[r2SCAN+rVV10] Y3Pd2Au3 (P4/mmm, tetragonal): net spin moment = 0.0 Bohr magnetons per atom
[HSE06+D3] In2Te (P-3m1, trigonal): V/N = 29 A^3/atom
[r2SCAN] KZnP (P4/nmm): density = 3.36 g/cm³, decomposition energy (negative if stable) = 55 meV per atom, cohesive energy E_c = 2.44 eV/atom
[r2SCAN] type-I clathrate K4Si23: E_f = 0.0 eV/atom
[r2SCAN+rVV10] ordered InSb0.5As0.5 (P-4m2, tetragonal): hyperbolic bandwidth = 0.00 eV, metric chroma (C*) = 2, L* colour parameter = 68, a* (CIE 1976 L*a*b*) = 1, b* = 0.8, α_sol (flat surface) = 62 %
[optB86b-vdW] Ca(OH)2 (P-3m1): E_f = -2.0 eV/atom [experiment: formation enthalpy = -2.04 eV/atom (trigonal)]
[r2SCAN] Ca3Co4Ge4 (I-43m, cubic): E_f = -0.4 eV/atom
[r2SCAN] (110) Cu3Au-type Ni3Pt surface: surface energy per unit area = 2.3 J m-2
[r2SCAN+rVV10, for the best-conducting or the mean polarisation] Ti4CN3 (R-3m, rhombohedral) (remark: above a zero of ε1 at 2.13 eV that is too damped to count): E_pl of the lowest plasmon mode (best-conducting or average polarization) = 12.55 eV
[r2SCAN] TbNb2Fe9 (R-3m, rhombohedral): bulk modulus = 151 GPa
[r2SCAN] (201) PtAu surface (P4/mmm, tetragonal): work function = 5.4 eV
[r2SCAN] Au5ZnIn (Cmcm, orthorhombic): rms group velocity of electrons at the Fermi energy = 11.60 10⁵ m/s, ω_p (E ∥ a) = 7.30 eV, ħω_p,b = 6.65 eV, c-axis plasma frequency = 6.60 eV
[r2SCAN] MgNiF6 (Fm-3m): V/N = 13 A^3/atom
[r2SCAN] Y2Sc2Ge2O (I4/mmm, tetragonal): density = 5.13 g/cm³, decomposition energy (negative if stable) = -24 meV per atom, cohesive energy E_c = 5.49 eV/atom, density of states at the Fermi level = 0.35 per eV per atom
[r2SCAN] BaCu2GeS4 (P3121), (0001) surface: surface energy per unit area = 0.6 J m-2
[strained cells' stresses (r2SCAN+rVV10)] AgIn5Te8 (P-42m, tetragonal): longitudinal elastic modulus (AMSET input) = 49 GPa
[HSE06] Nb2PS10 (P2_12_12, orthorhombic): HSE06 density-of-states hole mass m_dh = 5.93 m_e, valence band complexity factor N_v*K* from HSE06 = 3.1, HSE06 hole effective mass along the lightest direction = 1.36 m_e, minimum same-k energy spacing between the topmost valence band and the next near the valence band maximum in HSE06 = 0.00 eV, assured HSE06 complexity factor for holes = 2.9, assured DOS mass m_d* for holes from HSE06 = 4.68 m_e
[r2SCAN] Zr6ZnBi2 (P-62m, hexagonal): electrical resistivity due to phonon scattering at 300 K in the direction of highest conductivity, calculated with r²SCAN = 21.25 uOhm cm, resistivity ratio of the least conductive to the most conductive direction at the r2SCAN level = 4.31, ρ_ph(77 K) from Ziman's formula with r2SCAN = 7.31 uOhm cm, phonon-limited (1/ρ)(dρ/dT) at T = 300 K from r2SCAN = 0.357 % per K, Drude relaxation time at 300 K (r2SCAN) = 17.1 fs, r2SCAN plasma frequency = 2.57 eV
[r2SCAN] Zr2CO (R-3m): E_f = -2.0 eV/atom
[r2SCAN+rVV10] Sn2O3 (R-3, rhombohedral): E_f = -1.7 eV/atom
[r2SCAN with spin-orbit coupling] Cs6MgS4 (P63mc): VB-edge spin splitting Δ_v from r2SCAN = 0.000 meV, linear spin-splitting coefficient at the valence band maximum (r2SCAN) = 0.03 eV Å, Rashba-like share of the spin pattern at the top of the valence band (r2SCAN meta-GGA) = 0.00 %, r2SCAN spin splitting at the conduction band minimum = 0.000 meV, r2SCAN k-linear spin-splitting coefficient at the CBM = 0.01 eV Å
[Boltzmann equation in the hybrid HSE06] La2FeAlO6 (R-3, rhombohedral), temperature: 300: phonon ⟨Γ/ω⟩ at 300 K (HSE06, BTE) = 3.36 %, coherence (tunnelling) conductivity normalised to total κ_L at 300 K (HSE06 + BTE) = 15.61 %
[r2SCAN+rVV10] Ca10As4O3 (I4/mmm): V/N = 21 A^3/atom
[r2SCAN+U] Bi5Fe2O12 (C2/m, monoclinic): J_s = 0.00 T, energy of the lowest non-ferromagnetic order relative to the ferromagnetic state = -7 meV per magnetic atom